DFT results

| Compound | System | Theory | Remark | Molecular adsorption energy (negative if bound) [eV] |
|---|---|---|---|---|
| a-HfO$_2$ (6.7 OH/nm²) | tetrakis(dimethylamido)hafnium adsorbed on a full inhibitor layer of butyl(dimethylamino)dimethylsilane (bound by SiMe2(nBu)(NMe2) + H* → SiC6H15* + C2H7N; 2.5 per nm²), lateral cell area: 1.19 nm² | HSE06-D3(BJ)//r2SCAN+rVV10 | not checked against measurements; one patch of a glass that a learned potential made | -0.84 |
| clean C54-TiSi$_2$(001) surface | HfCl4 adsorbed on a full inhibitor layer of pyridine (bound by pyridine → C5H4N* + H*; 3.8 per nm²), less one molecule per cell,, lateral cell area: 1.57 nm² | r2SCAN+rVV10 | not checked against measurements; includes a rearrangement of the surface; the slab has a lower form | -2.08 |
| amorphous MoO$_3$ with 4.1 OH/nm² (model of the native oxide on Mo) | tetrakis(dimethylamido)hafnium adsorbed on a full inhibitor layer of butylphosphonic acid (bound by BuPO3H2 + OH* → PC4H10O3* + H2O; 3.4 per nm²), less one molecule per cell,, lateral cell area: 1.46 nm² | HSE06-D3(BJ)//r2SCAN+rVV10 | not checked against measurements; its electronic state is in doubt; may be too low, as electrons probably enter the slab's coarsely sampled conduction band; one patch of a glass that a learned potential made; the reference layer relaxed to a lower form | -1.60 |
| amorphous WO3 with 4.1 OH per nm² (a model of tungsten's native oxide) | dicarbonyl(methylcyclopentadienyl)(nitrosyl)molybdenum adsorbed, 1.46 nm² cell | HSE06-D3(BJ)//r2SCAN+rVV10 | not checked against measurements; one patch of a glass that a learned potential made | -0.75 |
| Cu (110), bare | tricarbonyl(trimethylenemethane)ruthenium adsorbed on a full inhibitor layer of (dimethylamino)trimethylsilane (bound by SiMe3(NMe2) → SiC5H14N* + ½ H2; 1.9 per nm²), less one molecule per cell,, lateral cell area: 1.08 nm² | rev-vdW-DF2//r2SCAN+rVV10 | not checked against measurements | -1.43 |
| disordered RuO$_2$ layer on Ru(0001), with 3.8 OH per nm² (a model of ruthenium's native oxide) | tetrakis(dimethylamido)hafnium adsorbed on a full inhibitor layer of pyridine (bound by pyridine → pyridine*; 1.9 per nm²), lateral cell area: 1.57 nm² | rev-vdW-DF2//r2SCAN+rVV10 | not checked against measurements; its electronic state is in doubt; one patch of a glass that a learned potential made; the reference layer relaxed to a lower form | -1.24 |
| Ru (0001), bare | bis(cyclopentadienyl)dimethylhafnium adsorbed on a full inhibitor layer of acetic acid (bound by AcOH → C2H3O2* + ½ H2; 7.6 per nm²), lateral cell area: 1.57 nm² | rev-vdW-DF2//r2SCAN+rVV10 | not checked against measurements | -0.40 |
| O-terminated TiN(111) (a complete O layer on the sites of the next N layer, H on a third of the O) carrying the product of O-H* + MoF$_6$ → O-MoF$_5$* + HF | H2 adsorbed, lateral cell area: 0.93 nm² | optB88-vdW//r2SCAN+rVV10 | not checked against measurements | -0.13 |
| Mo (110), bare | MoO2Cl2 adsorbed on a full inhibitor layer of iodoethane (bound by EtI → C2H5* + I*; 2.6 per nm²), less one molecule per cell,, lateral cell area: 1.54 nm² | r2SCAN+rVV10 | not checked against measurements | -3.75 |
| Cu2O(100) with 5.6 bridging OH per nm² (a model of copper's native oxide), carrying the product of MoCp2H2 → MoH(C5H5)2* + H* | H2 adsorbed, lateral cell area: 1.43 nm² | HSE06-D3(BJ)//r2SCAN+rVV10 | not checked against measurements | -0.12 |
| ZnO(0001) (wurtzite, hydroxylated, bridging OH 5.6/nm²) | bis(ethylcyclopentadienyl)ruthenium adsorbed on a full inhibitor layer of butanethiol (bound by BuSH + OH* → C4H9S* + H2O; 5.5 per nm²), lateral cell area: 1.44 nm² | optB88-vdW//r2SCAN+rVV10 | not checked against measurements; the polar slab has an unscreened field | -0.66 |
| a-SiO$_2$ (4.1 OH/nm²) | bis(ethylcyclopentadienyl)ruthenium adsorbed on a full inhibitor layer of octylphosphonic acid (bound by OctPO3H2 + OH* → PC8H18O3* + H2O; 4.1 per nm²), lateral cell area: 1.45 nm² | rev-vdW-DF2//r2SCAN+rVV10 | not checked against measurements; one patch of a glass that a learned potential made; the slab has a lower form | -0.58 |
| amorphous Al2O3 with 7.2 OH per nm² | MoOF4 adsorbed on a full inhibitor layer of acetylacetone (enol) (bound by Hacac + OH* → C5H7O2* + H2O; 3.6 per nm²), 1.11 nm² cell | rev-vdW-DF2//r2SCAN+rVV10 | not checked against measurements; one patch of a glass that a learned potential made; the slab has a lower form | -0.54 |
| a-Si$_3$N$_4$ with 4.3 NH$_2$/nm² and 4.3 NH/nm² | tetrakis(dimethylamido)hafnium adsorbed on a full inhibitor layer of benzoic acid (bound by PhCOOH + NH2* → C7H5O2* + NH3; 4.3 per nm²), lateral cell area: 1.16 nm² | optB88-vdW//r2SCAN+rVV10 | not checked against measurements; one patch of a glass that a learned potential made; the slab has a lower form | -1.00 |
| a-InGaZnO$_4$ (6.9 OH/nm²) | bis(ethylcyclopentadienyl)ruthenium adsorbed on a full inhibitor layer of aniline (bound by aniline + OH* → C6H6N* + H2O; 4.3 per nm²), lateral cell area: 1.16 nm² | r2SCAN+rVV10 | not checked against measurements; one patch of a glass that a learned potential made; the slab has a lower form | -0.77 |
| W (110), bare | MoCl5 adsorbed on a full inhibitor layer of benzenethiol (bound by PhSH → C6H5S* + ½ H2; 2.0 per nm²), lateral cell area: 1.48 nm² | optB88-vdW//r2SCAN+rVV10 | not checked against measurements; the inhibitors move aside, over an unknown barrier | -4.11 |
| Ir (111), bare | HfCl4 adsorbed on a full inhibitor layer of butanethiol (bound by BuSH → C4H9S* + ½ H2; 5.7 per nm²), lateral cell area: 1.59 nm² | rev-vdW-DF2//r2SCAN+rVV10 | not checked against measurements | -0.23 |
| amorphous TiO2 with 4.1 OH per nm², carrying the product of O-H* + Ru(acac)3 → O-Ru(acac)2* + Hacac | H2 adsorbed, lateral cell area: 1.46 nm² | r2SCAN+rVV10 | not checked against measurements; one patch of a glass that a learned potential made; the precursor's own reaction is doubtful | -0.14 |
| (0001)-oriented 4H-SiC whose topmost Si atoms each carry one OH | tricarbonyl(2,3-dimethylbutadiene)ruthenium adsorbed, lateral cell area: 0.98 nm² | ωB97M-V//r2SCAN+rVV10 | not checked against measurements; on the hexagonally stacked one of this polytype's two terraces | -0.66 |
| (3 OH + 1 H$_2$O) per 4 top Ga atoms on GaN(0001) | RuO4 adsorbed, lateral cell area: 1.05 nm² | rev-vdW-DF2//r2SCAN+rVV10 | not checked against measurements; the polar slab has an unscreened field; the slab has a lower form | -0.32 |
| hydroxylated monoclinic ZrO2(-111), with 4.5 bridging OH per nm², carrying the product of O-H* + Mo(NMe2)4 → O-Mo(NMe2)3* + HNMe2 | H2 adsorbed, 1.33 nm² cell | HSE06-D3(BJ)//r2SCAN+rVV10 | not checked against measurements; a bond of the adsorbed molecule is much longer than in the gas; includes a rearrangement of the surface; the precursor's own reaction is doubtful | -0.03 |